Computed values

crystal; symmetry; case; functional; result
LaCoIn5; P4/mmm; Y substituting for La, 1 in 4; AM05; DOS within ~0.4 eV of EF 0.477 states/eV per atom
D019 WIr3; P63/mmc; point defect Ag_W, 1 of 6 replaced; vdW-DF-cx; DOS within ~0.4 eV of EF 0.584 states/eV per atom
TaNbCN; P3m1; -; DFT (r2SCAN); DOS within ~0.4 eV of EF 0.364 states/eV per atom
ZrPt6Sn; P4/mmm; point defect Sb_Sn, 1 of 4 replaced; N12; DOS within ~0.4 eV of EF 0.329 states/eV per atom
La2InSi2; P4/mbm; -; rMS-RPBEl; DOS within ~0.4 eV of EF 0.451 states/eV per atom
B2 NiMn; Pm-3m; -; rev-vdW-DF2; "DOS within ~0.4 eV of EF 0.832 states/eV per atom; near-EF spin polarization -40.17 %; maximum local spin moment 3.390 μ_B"
orthorhombic palladium monosilicide; -; -; optB88-vdW; DOS within ~0.4 eV of EF 0.280 states/eV per atom
Ca3Pt7Al2; C2/m; point defect V_Pt (q = 0) (7-fold site), simulation box of 36 atoms; r2SCAN+SOC; DOS within ~0.4 eV of EF 0.420 states/eV per atom
Mg7InSn2; I4/mmm; point defect Bi_Sn, with 25% bismuth; rev-vdW-DF2; DOS within ~0.4 eV of EF 0.304 states/eV per atom
mitrofanovite Pt3Te4; R-3m; N substituting for Te (site 2 of 2), 1 in 16; hybrid DFT (HSE06); DOS within ~0.4 eV of EF 0.264 states/eV per atom
KLaYMnO5; Imm2; -; r2SCAN-L; "DOS within ~0.4 eV of EF 0.177 states/eV per atom; near-EF spin polarization 99.83 %; maximum local spin moment 3.654 μ_B"
Ag4GeSb3Te8; R-3m; point defect Ge_Te (q = 0) (next to 3 Ag and 3 Sb), simulation box of 32 atoms; DFT (r2SCAN); DOS within ~0.4 eV of EF 0.332 states/eV per atom
Sc2C; P-3m1; Nb substituting for Sc, 1 in 18; r2SCAN+SOC; DOS within ~0.4 eV of EF 0.772 states/eV per atom
Ca4Y3ScTe8; R-3m; point defect La_Y, 1 of 6 replaced; mBEEF; DOS within ~0.4 eV of EF 0.502 states/eV per atom
ScGe3; P63/mmc; -; LAK; DOS within ~0.4 eV of EF 0.444 states/eV per atom
CaRh2B2; Fddd; neutral Ca-on-Rh antisite, 30-atom cell; optB88-vdW; DOS within ~0.4 eV of EF 0.327 states/eV per atom
Nb2WAlC2; P63mc; point defect V_C (q = 0) (next to 3 Nb and 3 W), simulation box of 48 atoms; HSE12s; DOS within ~0.4 eV of EF 0.303 states/eV per atom
Ni2CuTe4S2; Cm; -; r2SCAN+D3(BJ); DOS within ~0.4 eV of EF 0.537 states/eV per atom
Sc3SiC; Pm-3m; point defect In_Si, with 25% indium; hybrid DFT (HSE06); DOS within ~0.4 eV of EF 0.301 states/eV per atom
ordered Hf2Ge0.5Si0.5; I422; -; DFT-PBEsol; DOS within ~0.4 eV of EF 0.461 states/eV per atom
PtAg3; Pm-3m; Cu substituting for Ag, 1 in 24; DFT (r2SCAN); DOS within ~0.4 eV of EF 0.297 states/eV per atom
La4ZrTi3Si4; I-42m; -; SCAN+rVV10; "DOS within ~0.4 eV of EF 1.110 states/eV per atom; enthalpy of mixing ΔH_mix from the P4/nmm end members LaZrSi and LaTiSi 8.923 meV per atom"
Hf3Zr2C4N; R-3m; point defect O_N, 1 of 4 replaced; DFT-PBEsol; DOS within ~0.4 eV of EF 0.202 states/eV per atom
Y4BiAsTe2; P2/m; point defect V_Bi (q = 0), simulation box of 32 atoms; DFT-PBEsol; DOS within ~0.4 eV of EF 0.448 states/eV per atom
TaNb2MoGe8; Pm; Al substituting for Ge (site 1 of 8), 1 in 16; DFT (r2SCAN); DOS within ~0.4 eV of EF 0.493 states/eV per atom
Au4Ga3Sn3; P3m1; -; DFT-PBEsol; DOS within ~0.4 eV of EF 0.342 states/eV per atom
Ba2MgAg2; P4/mbm; point defect Li_Mg, 1 of 6 replaced; DFT-PBEsol; DOS within ~0.4 eV of EF 0.704 states/eV per atom
ScIn2S4; Imma; -; AM05; DOS within ~0.4 eV of EF 0.395 states/eV per atom
Fe4CoNi7; P-1; point defect Fe_Ni (q = 0) (site 4 of 4), simulation box of 24 atoms; DFT-PBEsol; "DOS within ~0.4 eV of EF 1.001 states/eV per atom; near-EF spin polarization -49.66 %; net magnetic moment of the simulation cell (spin only) 34.92 μ_B; maximum local spin moment 2.654 μ_B"
RhZn7; Fm-3m; point defect V_Zn (q = 0) (next to 12 Zn), simulation box of 32 atoms; HISS; DOS within ~0.4 eV of EF 0.278 states/eV per atom
MoCo2Ni; I-4m2; Fe substituting for Mo, 1 in 9; DFT-PBEsol; "DOS within ~0.4 eV of EF 1.094 states/eV per atom; near-EF spin polarization -27.64 %; net magnetic moment of the simulation cell (spin only) 17.16 μ_B; maximum local spin moment 2.740 μ_B"
CaIr2Si; I41/amd; point defect Ge_Si, 1 of 8 replaced; DFT (r2SCAN); DOS within ~0.4 eV of EF 0.432 states/eV per atom